Computed values

hydroxylated monoclinic ZrO2(-111) surface (4.5 bridging OH/nm²), surface Zr atom (bonded to 6 O; 1.3 Å below the adsorbate-free surface's top heavy atom) beside the adsorbed product of the step O-H* + (O)2Zr(C5H5)(NMe2)* → (O)3Zr(C5H5)* + HNMe2 (earlier: ZrCp(NMe2)3 binds at O-H and loses NMe2 as HNMe2, then the grafted group loses NMe2 as HNMe2 to another O-H), coverage 0.75 per nm² / PBEsol ΔSCF on r2SCAN+rVV10 geometries (remark: its lab check passed, but had no case like this; the product may have lower forms; less sure for a transition metal in a compound) / Zr 3d5/2 BE shift from the substrate signal: -0.06 eV
F-terminated amorphous SiO2 (4.1 F nm⁻²), Zr atom (bonded to 4 Cl, and to F of the surface) of intact adsorbed ZrCl4, coverage 0.69 per nm² / HSE06 ΔSCF on r2SCAN+rVV10 geometries (remark: not checked against measurements; one small patch, and a learned potential made the glass; the surface is metastable, as it has a lower form; less sure for a transition metal in a compound) / Zr 3d5/2 XPS peak shift in binding energy, referenced to Zr with 4 bonded Cl neighbours in ZrCl4 vapour: -0.65 eV
β-Si3N4(0001) with 6.0 NH2 and 6.0 NH per nm², Zr atom (in C6H18N3Zr; bonded to 3 N, and to 2 N of the surface) of the adsorbed product of the step N-Zr(NEtMe)3* + NH3 → N-Zr(NH2)(NEtMe)2* + HNEtMe (earlier: Zr(NEtMe)4 binds at N-H and loses NEtMe as HNEtMe), coverage 0.67 per nm² / r2SCAN ΔSCF on r2SCAN+rVV10 geometries (remark: not checked against measurements; the product may have lower forms; less sure for a transition metal in a compound) / core-level Zr 3d5/2 binding-energy shift (relative to Zr bonded to 4 N in gaseous Zr(NEtMe)4): -0.96 eV / initial-state part of the Zr 3d5/2 shift (relative to Zr bonded to 4 N in gaseous Zr(NEtMe)4): -0.23 eV / final-state (screening) part of the Zr 3d5/2 shift (relative to Zr bonded to 4 N in gaseous Zr(NEtMe)4): -0.73 eV